When a sheet of WSeTe is calculated with PBEsol+SOC, the near-Fermi-level density of states (DOS, window half-width ≈ 0.4 eV) is 0.273 states/eV per atom. We ran PBEsol on the point defect O_i^0 in sodium titanium chloride (NaTi2Cl6) [P-31m] (calculated in a cell of 27 atoms) and found that its total spin moment ms of the cell is 7 Bohr magnetons. When a 2D sheet of 1T-hafnium diselenide (4 monolayers) is calculated with LDA+SOC, the electron affinity (EA) is 5.33 eV. When the point defect Cu_Mg^0 in Mg2Pt5Cu intermetallic [I4/mmm] (calculated in a cell of 32 atoms) is calculated with r2SCAN, the average outward displacement of the defect's nearest neighbors is -0.031 Å and the displacement d_max of the most displaced host atom is 0.053 Å. We ran r2SCAN on Mg4Cd6Se3STe6 [C2] and found that its electron effective mass m* is 0.17 m0. When a 2D sheet of hafnium niobium selenide (HfNb2Se6) [C2/m] (thickness 1 layer) is calculated with rVV10, the E_form is -0.81 eV/atom. When a (001)-oriented film of Fe4Al3 intermetallic (around 10 Å thick, {100} surface in the parent cubic setting, substitutional In on the outermost Al sites) is calculated with LDA, the magnetic moment is 1.11 Bohr magnetons per atom. We ran r2SCAN on the (100) surface of WCoNi2 [I4/mmm] (7.0 Å film) (remark: doubtful: the cells may be in different spin or electronic states, so their differences needn't come from the stated change) and found that its surface energy γ is 3.15 J/m².